When D022 titanium trialuminide (I4/mmm) is calculated with DFT (r2SCAN), the density of states within about 0.4 eV of the Fermi level is 0.427 states/eV per atom. We ran DFT (r2SCAN) on KRbTiBrCl5 (Imm2) and found that its formation energy is -2.04 eV per atom.